Calculated properties

β-Sn (-1% biaxial strain in the (001) plane) was studied in PBEsol, where its near-Fermi-level density of states (DOS, window half-width ≈ 0.2 eV) equals 0.457 states/eV per atom, its average band velocity magnitude at EF equals 12.97 10⁵ m/s, its free-carrier plasma energy averaged over all directions equals 9.146 eV, its basal-plane Drude plasma energy ħω_p equals 9.429 eV, its bare c-axis plasma frequency ωp,c equals 8.553 eV and its ρ0λ averaged over transport directions equals 8.271 10⁻¹⁶ Ω m².

V (Im-3m) (at 16 GPa) was studied in PBEsol, where its near-Fermi-level density of states (DOS, window half-width ≈ 0.2 eV) equals 1.578 states/eV per atom, its average band velocity magnitude at EF equals 4.440 10⁵ m/s, its free-carrier plasma energy averaged over all directions equals 9.088 eV and its ρ0λ averaged over transport directions equals 3.146 10⁻¹⁶ Ω m². When V (Im-3m) at ambient pressure is measured, the plasma energy is 4.92 eV (from infrared Drude fit, optical).